Computed values

Q: What does PBEsol ΔSCF on r²SCAN+rVV10 geometries give for a Sn atom (bonded to 4 N) of intact adsorbed Sn(NMe2)4 on F-covered Si(100)-p(2×1) with all dimers doubly occupied (one F per dimer Si) (at a coverage of 0.85/nm²) (remark: not checked against measurements; at best metastable, as a reacted form is lower; less sure, as electrons probably drifted into a level that the hole pulls down)?
A: The core-level shift ΔE_B of Sn 3d5/2 referenced to Sn bonded to 4 N in isolated TDMASn molecules is 1.26 eV.

Task: estimate the r²SCAN ΔSCF on r²SCAN+rVV10 geometries result for a surface Sn atom (bonded to 5 O, and to N of the adsorbate; 1.9 Å below the adsorbate-free surface's top heavy atom) beside the adsorbed product of the step OH* + N2H4 → NHNH2* + H2O on hydroxylated rutile SnO₂(110) with 4.7 terminal and 4.7 bridging OH per nm² (at a coverage of 0.78/nm²) (remark: its lab check passed, but had no case like this; the product may have lower forms).
Answer: Sn 3d5/2 binding energy shift relative to the substrate peak -0.04 eV, initial-state contribution to the Sn 3d5/2 core-level shift relative to the substrate peak -0.13 eV and Sn 3d5/2 final-state shift vs. the substrate line 0.09 eV

Q: What does HSE06 ΔSCF on r²SCAN+rVV10 geometries give for a Sn atom (in Br3Sn; bonded to 3 Br, and to 2 O of the surface) of the adsorbed product of the step O-H* + SnBr4 → O-SnBr3* + HBr on hydroxylated w-ZnO(0001) with a bridging OH coverage of 5.6 nm⁻² (at a coverage of 0.92/nm²) (remark: not checked against measurements; the slab has an unscreened polarization field; the product may have lower forms; less sure, as electrons probably drifted into a level that the hole pulls down)?
A: The XPS chemical shift of Sn 3d5/2 vs. Sn bonded to 4 Br in SnBr₄(g) is -4.19 eV.

Q: What does r²SCAN ΔSCF on r²SCAN+rVV10 geometries give for a Sn atom (in C4H13N2OSn; bonded to 2 N and O, and to 3 O of the surface) of the adsorbed product of the step O-Sn(NMe2)3* + H2O → O-Sn(NMe2)2(OH)* + HNMe2 (earlier: Sn(NMe2)4 binds at O-H and loses NMe2 as HNMe2) on hydroxylated β-Ga₂O₃(010) (5.8 terminal OH/nm², 5.8 bridging OH/nm²) (at a coverage of 0.73/nm²) (remark: not checked against measurements; the product may have lower forms)?
A: The core-level shift ΔE_B of Sn 3d5/2 referenced to Sn bonded to 4 N in isolated TDMASn molecules is 0.20 eV, the initial-state part of the Sn 3d5/2 shift (relative to Sn bonded to 4 N in gaseous Sn(NMe2)4) is 0.93 eV and the final-state (screening) part of the Sn 3d5/2 shift (relative to Sn bonded to 4 N in gaseous Sn(NMe2)4) is -0.73 eV.